First-principles data

We ran r²SCAN+rVV10 on the (11-23) facet of In₂Al₃BiSb₄ (R3m, rhombohedral) and found that its surface energy σ is 0.68 J/m². We ran r2SCAN on the (001) surface of MgTaN2 (I41/amd) and found that its surface energy σ is 1.34 J/m². When the (001) facet of Y₄Si₃H₄Br₄F₁₀ (P-1, triclinic) is calculated with r2SCAN, the surface energy σ is 0.01 J/m². When the (20-25) facet of (As₂)(S₆)₂(As₄O₆)₂ (R-3m, rhombohedral) is calculated with r²SCAN+rVV10 (remark: perhaps lowered by a distortion), the surface energy σ is 0.10 J/m². When the (103) facet of PbTh₂O₂ (I4/mmm, tetragonal) is calculated with r2SCAN, the surface energy σ is 0.94 J/m². We ran r²SCAN+rVV10 on the (10-14) facet of Sn₂AsTe (R-3m, rhombohedral) and found that its surface energy σ is 0.43 J/m². We ran r2SCAN on the (102) facet of WO₃ (P2₁/c, monoclinic) and found that its surface energy σ is 0.53 J/m². We ran r2SCAN on the (10-11) facet of CoRu₃Sb₉Te₃ (R3, rhombohedral) (ISPIN = 1) (remark: may be polar) and found that its surface energy σ is 0.95 J/m². When the (210) surface of MgZnTe2 (P-4m2) is calculated with r²SCAN+rVV10, the surface energy σ is 0.56 J/m². We ran r2SCAN on the (0001) surface of NaPd3Hg4Tl (P6/mmm) and found that its surface energy σ is 0.47 J/m². When the (331) surface of V2W (Fd-3m) is calculated with r2SCAN, the surface energy σ is 3.49 J/m². We ran r2SCAN on the (0001) facet of MgSi₁₀C₁₀ (R3m, rhombohedral) (remark: may be polar) and found that its surface energy σ is 1.87 J/m².